PBEsol on HSE06 geometries predicts that the C-Li pair (C$_{O}$–Li$_{i}$) in β-Ga$_{2}$O$_{3}$ [No. 12] (charge 0, spin 1/2, on the O site with 4 Ga at a mean 2.01 Å, about C1 symmetry, nucleus: Ga with 3 O at 1.82 to 1.94 Å, 1 C at 1.92 Å and 1 Li at 2.33 Å, 1.92 Å from the atom with the most spin) (remark: this charge is never the stable one; the sign means little, as η is near 1) has a ⁶⁹Ga quadrupolar coupling constant C$_{Q}$ of 36.5 MHz.